First-principles data

crystal & system & theory & result \\
\hline
the transition state of the gas-phase abstraction Ta(CH3)3Cl2 + SiH3 → Ta(CH3)3Cl + SiH3Cl & doublet path & ωB97X-D3(BJ) & breaking tantalum–chlorine bond distance 2.66 angstrom; Mayer bond order of the breaking Ta–Cl bond 0.33; forming Si–Cl bond length 2.11 angstrom; BO_Mayer(Si–Cl) of the forming bond 0.94 \\
the gas-phase ligand exchange Ta(CH3)3Cl2 + Al(CH3)3 → Ta(CH3)4Cl + Al(CH3)2Cl & - & ωB97X-D3(BJ) & internuclear separation of the reacting Ta–Cl bond in the first reactant 2.33 angstrom; Mayer bond order of the reacting Ta-Cl bond in the first reactant 1.11; Hirshfeld charge of Ta in the first reactant 0.68 e; Al–C interatomic distance for the bond undergoing reaction in the second reactant 1.96 angstrom; Mayer bond order (MBO) of the reactive Al–C bond in the second reactant 1.05; Al Hirshfeld charge (reactant 2) 0.59 e \\
gaseous TaCl3(OiPr)⁺ & singlet, cation of: trichloro(isopropoxo)tantalum & ωB97X-D3(BJ) & centre-to-ligand Ta–Cl distance 2.226 angstrom; Ta–O separation 1.775 angstrom; smallest angle subtended at tantalum by two bonded chlorine atoms 110 deg; maximum Cl–Ta–Cl valence angle 111 deg; narrowest Cl–Ta–O angle 108 deg; largest angle subtended at Ta by Cl and O 109 deg \\
the transition state of the gas-phase ligand exchange TaCl5 + SiH2I2 → TaCl4I + SiH2ClI & singlet path & ωB97X-D3(BJ) & breaking tantalum–chlorine bond distance 2.56 angstrom; Mayer bond order of the breaking Ta–Cl bond 0.54; breaking silicon–iodine bond distance 2.73 angstrom; Mayer bond order of the breaking Si–I bond 0.63; forming Ta–I bond length 2.81 angstrom; BO_Mayer(Ta–I) of the forming bond 0.72 \\
the gas-phase ligand exchange TaF5 + BCl3 → TaClF4 + BCl2F & - & ωB97X-D3(BJ) & Ta-Cl bond length in the first product (bond formed by the reaction) 2.27 angstrom; Ta–Cl Mayer bond order in the first product (new bond) 1.19; Hirshfeld charge of Ta in the first product 0.93 e; length of the new boron–fluorine bond in the second reaction product 1.32 angstrom; Mayer bond order of the new B-F bond in the second product 1.27; Hirshfeld charge on B in the second product 0.25 e \\
gaseous TaClBr3⁻ & triplet, anion of: tribromochlorotantalum & ωB97X-D3(BJ) & Ta–Cl separation 2.362 angstrom; centre-to-ligand Ta–Br distance 2.511 angstrom; bond angle ∠(Br–Ta–Br) 109 deg; angle between the Ta–Br and Ta–Cl bonds 110 deg \\
gaseous TaCl4(NHMe)⁺ & doublet, cation of: tetrachloro(methylamido)tantalum & ωB97X-D3(BJ) & centre-to-ligand Ta–Cl distance 2.241 angstrom; Ta–N separation 2.272 angstrom; smallest angle subtended at tantalum by two bonded chlorine atoms 97 deg; maximum Cl–Ta–Cl valence angle 119 deg; narrowest Cl–Ta–N angle 82 deg; largest angle subtended at Ta by Cl and N 180 deg \\
gaseous TaCl2Br2⁺ & singlet, cation of: dibromodichlorotantalum & ωB97X-D3(BJ) & centre-to-ligand Ta–Cl distance 2.204 angstrom; centre-to-ligand Ta–Br distance 2.342 angstrom; bond angle ∠(Br–Ta–Br) 109 deg; narrowest Br–Ta–Cl angle 109 deg; largest angle subtended at Ta by Br and Cl 110 deg; bond angle ∠(Cl–Ta–Cl) 110 deg \\
gaseous TaCl(OMe)⁺ & triplet, cation of: chloro(methoxo)tantalum & ωB97X-D3(BJ) & Ta–Cl separation 2.227 angstrom; Ta–O separation 1.790 angstrom; angle between the Ta–Cl and Ta–O bonds 124 deg \\
reaction TaCl$_5$(g) + SiH$_2$Cl$_2$(g) → Ta(SiHCl$_2$)Cl$_4$(g) + HCl(g) & - & ωB97X-D3(BJ) & internuclear separation of the reacting Ta–Cl bond in the first reactant 2.27 angstrom; Mayer bond order of the reacting Ta-Cl bond in the first reactant 1.22; Hirshfeld charge of Ta in the first reactant 0.61 e; H–Si interatomic distance for the bond undergoing reaction in the second reactant 1.47 angstrom; Mayer bond order (MBO) of the reactive H–Si bond in the second reactant 0.94 \\